First-principles data

formula & symmetry & system & method & remark & result \\
\hline
beta-trisilicon tetranitride & P63/m, hexagonal & H–B defect pair (H_i–B_Si), charge -1, spin 1/2, about C1 symmetry, nucleus: N with 3 Si at 1.73 to 1.74 Å, 2.5 Å from the atom with the most spin & r2SCAN on HSE06 geometries & this charge is never the stable one & e²Qq/h (¹⁴N) -2.32 MHz; atomic spin population (Voronoi partitioning) 0.038 electrons \\
wurtzite gallium mononitride & - & F–vacancy defect pair (F_i–v_Ga), charge -1, spin 1/2, about C1 symmetry, nucleus: N with 4 Ga at 1.94 to 1.96 Å, 2.93 Å from the atom with the most spin & r2SCAN on HSE06 geometries & - & e²Qq/h (¹⁴N) -0.13 MHz; atomic spin population (Voronoi partitioning) 0.035 electrons \\
sinoite (disilicon dinitride oxide) & - & vacancy–vacancy defect pair (v_Si–v_N), charge +1, spin 1, about C1 symmetry, nucleus: N with 1 N at 1.40 Å and 2 Si at 1.82 to 1.95 Å, 5.05 Å from the atom with the most spin & r2SCAN on HSE06 geometries & the sign means little, as η is near 1 & e²Qq/h (¹⁴N) 4.18 MHz \\
wurtzite aluminium nitride & - & C interstitial defect (C_i), charge +1, spin 1/2, about Cs symmetry, nucleus: N with 4 Al at 1.86 to 1.91 Å, 3.73 Å from the atom with the most spin, mean of 2 alike & DD-PBE0 on HSE06 geometries & the sign means little, as η is near 1 & e²Qq/h (¹⁴N) 0.38 MHz \\
h-boron nitride & - & missing N atom (v_N), at the measured lattice, charge 0, spin 1/2, about Cs symmetry, nucleus: N with 3 B at 1.44 to 1.48 Å, 2.81 Å from the atom with the most spin, mean of 2 alike & r2SCAN on HSE06 geometries & - & e²Qq/h (¹⁴N) 0.87 MHz; atomic spin population (Voronoi partitioning) 0.002 electrons \\
monoclinic hafnium(IV) oxide & P21/c, monoclinic & N–F defect pair (N_O–F_O), charge +1, spin 1/2, on the O site with 3 Hf at a mean 2.08 Å and the O site with 3 Hf at a mean 2.08 Å, about C1 symmetry, nucleus: N with 3 Hf at 2.10 to 2.18 Å, part of the defect and with the most spin & r2SCAN on HSE06 geometries & this charge is never the stable one & e²Qq/h (¹⁴N) 6.53 MHz; atomic spin population (Voronoi partitioning) 0.826 electrons \\